First-principles data

compound, symmetry, case, functional, result
ordered In0.6Al0.4P0.8As0.2, "C2, no. 5", "(100) slab, t_film = 18.2 Å", r2SCAN meta-GGA, mean distance to the nearest neighbour 2.420 Å; distance between the film's outermost nuclei 17.33 Å; shortest distance between two atoms 2.227 Å
CaPtP, "Pmc21, no. 26", "(110) slab, t_film = 11.5 Å", r2SCAN meta-GGA, mean distance to the nearest neighbour 2.470 Å; distance between the film's outermost nuclei 10.20 Å; shortest distance between two atoms 2.222 Å
YNiGa, "Pnma, no. 62", "(010) slab, t_film = 8.5 Å", r2SCAN meta-GGA, mean distance to the nearest neighbour 2.534 Å; distance between the film's outermost nuclei 6.617 Å; shortest distance between two atoms 2.399 Å
ScVB4, -, "(11-20) thin film, thickness ~8 Å, Ti replacing the outermost Sc atoms", GGA-PBEsol, mean distance to the nearest neighbour 1.938 Å; height between the outermost atoms 6.011 Å; distance from a replaced site to the nearest atom of the rest of the film 2.428 Å